Formula; Space group; Case; Functional; Result
Ge2 Mg1 O6 Zn1; C2/c; -; PBE; alloy formation enthalpy from the C2/c parent compounds MgGeO3 and ZnGeO3 -1.206 meV per atom
Cd1 Hg1 S1 Se1 (11-20); R3m; 4.3 Å film; HSE06; VBM depth below vacuum 6.25 eV